Calculated properties

compound, system, method, remark, quadrupole coupling C_Q of ¹⁷O [MHz], field-gradient asymmetry η
low-density a-InGaZnO4 (ρ = 4.75 g/cm³), "O atom (bonded to 1 In, 1 Ga and 1 Zn; 3.98 Å from the defect) at interstitial H (charge +1; as a hydroxyl; nearest metals Zn at 2.4 Å, In at 2.5 Å, Zn at 2.6 Å, Ga at 3.3 Å and Ga at 3.7 Å)", r2SCAN, such values missed their lab check; a learned potential made the glass, 3.45, 0.84